Computed values

Ba7SrPb4Ti4O24 in P-43m; r2SCAN; net magnetization: 0.00 μ_B/atom
CaErIr₂ in No. 123, (103) face; r2SCAN; γ_surf: 1.53 J/m^2
YMg (100) deposited on ZnO (112̄0); r2SCAN+rVV10 (remark: this method failed a lab check: work of separation); work of separation (WoS): 3.41 J/m^2
rhombohedral GeTe (112̄0) deposited on BaBiO₃ (111); r2SCAN+rVV10; work of separation (WoS): 1.34 J/m^2; shortest distance across the interface: 1.74 Å; dipole potential step across the interface: 0.181 eV
Zr₆Re₆AlSi₅ in No. 189; r2SCAN; mass density: 10.44 g/cc; signed distance to the hull of all other phases (positive above): 29 meV atom⁻¹; cohesive energy: 6.66 eV atom⁻¹; DOS at E_F: 0.41 per eV per atom
ZnO (101̄0)/BeS (110); r2SCAN+rVV10 with HSE06 band edges; ΔE_v (film relative to the substrate): -0.425 eV; ΔE_c (film relative to the substrate): -1.98 eV
β-Al₀.₅In₀.₂₅Ga₁.₂₅O₃–β-Al₁.₅In₀.₂₅Ga₀.₂₅O₃ heterointerface, (001) orientation, at the in-plane lattice constant of β-Ga₂O₃; a dielectric-dependent hybrid + spin-orbit coupling (remark: this method failed a lab check: barrier for holes); ΔE_v (first layer relative to the second layer): 0.382 eV
wurtzite-type ZnO (112̄0)–Rh (001) interface; r2SCAN+rVV10 (remark: this method failed a lab check: a work of adhesion's change between two substrates); interfacial cleavage energy: 1.89 J/m^2; effective work of adhesion min(W_sep, 2γ_metal): 1.89 J/m^2; wetting angle θ: 113 degrees
Fe (110) deposited on monoclinic HfO₂ (101̄); r2SCAN+rVV10; shortest distance across the interface: 2.01 Å; dipole potential step across the interface: 1.20 eV
NiSi (011) deposited on CdF₂ (111); r2SCAN+rVV10 (remark: this method failed a lab check: work of separation); work of separation (WoS): 1.03 J/m^2
Fm-3m SrF2(110) on P-4m2 AlInP2(100) [zincblende (110)], fit 3; r2SCAN+rVV10 with HSE06 band edges; ΔE_v (film relative to the substrate): -4.28 eV; ΔE_c (film relative to the substrate): 2.61 eV
CaF₂ (110)/AlInP₂ (100) [zincblende (110)]; r2SCAN+rVV10 with HSE06 band edges; ΔE_v (film relative to the substrate): -5.37 eV; ΔE_c (film relative to the substrate): 1.93 eV
HfRu (110)/CdF₂ (110) interface, coincidence cell 3; r2SCAN+rVV10 with HSE06 band edges (remark: this method failed a lab check: a barrier's change between two metals on one substrate); φ_Bn: 0.0361 eV; φ_Bp: 5.19 eV
Ge/Si on Si0.78125Ge0.21875(001); HSE06 + spin-orbit coupling; ΔE_c (second layer relative to the first layer): -0.531 eV; ΔE_v (first layer relative to the second layer): 0.941 eV; calculated band gap E_g of the first layer: 0.570 eV; calculated band gap E_g of the second layer: 0.979 eV [experimental value: the interface of Si with Ge: conduction band offset 0.23 eV (in size, 298 K, n-Ge on p-Si heterojunction, capacitance-voltage), valence band offset 0.22 eV (Ge's edge is the higher, (100) face, pseudomorphic, strained Si on Ge substrate, X-ray photoelectron spectroscopy)]
orthorhombic perovskite-type SrHfO₃ (001)–Ta (110) interface; r2SCAN+rVV10 with HSE06 band edges; φ_Bn: 1.46 eV
Na/AlGaAs₂ (001) contact; r2SCAN; interfacial energy per unit area (γ_int): -0.586 J/m^2